Simulation summary

cubic RbBH4 in F-43m
functional: vdW-DF3-opt2
unit cell dimension a: 6.847 Å

chalcopyrite AgGaS2 in I-42d
functional: HSE06
unit cell dimension a: 5.763 Å
unit-cell parameter c: 10.443 Å
measured: a = 5.757 Å